Calculated properties

Formula, System, Theory, Remark, Lowest segregation energy relative to the same kind of site in bulk RuAl (negative if bound) [eV]
Cl-substituted Σ5 (310)[001] STGB (Al site) of CsCl-type RuAl, areal solute density 1.18 atoms/nm², DFT-PBEsol, not checked against measurements, -1.82